{"formula": "indium(III) telluride", "sg": "Cmc21, orthorhombic", "case": "(001) biaxial strain, ε = +1%", "xc": "BEEF-vdW", "computed VBM–CBM gap [eV]": 0.18, "observed": "unstrained In2Te3 (α, F-43m): band gap = 1.2 eV (0 K)"}